Computed values

| Compound | Case | Method | Remark | Lower bound on the base-10 logarithm of the uptake rate on W(110) relative to Si₃N₄ at 250 °C | Lower bound on the base-10 logarithm of the uptake rate on W(110) relative to Si₃N₄ at 350 °C | Upper limit of log10(R_W(110)/R_Si₃N₄) for uptake at 250 °C | Upper limit of log10(R_W(110)/R_Si₃N₄) for uptake at 350 °C |
|---|---|---|---|---|---|---|---|
| bare W(110) versus amorphous Si3N4 with 4.3 NH2 and 4.3 NH per nm² | initial uptake of bis(cyclopentadienyl)dimethylhafnium after the inhibitor aniline (100 Pa; a layer with a one-molecule gap in each cell wherever it stays), precursor at 10 Pa | transition-state theory on r²SCAN+rVV10 (no better than guessing on published processes) | this method missed its lab check on sticking probabilities; first steps on ideal surfaces, not a film's selectivity; one patch of a glass that a learned potential made; the limits are for a further step that takes 1 s or no time; the slab has a lower form; this approach missed its lab check on selectivity; uptake on W(110) is rough | 1.6 | -0.8 | 7.9 | 7.7 |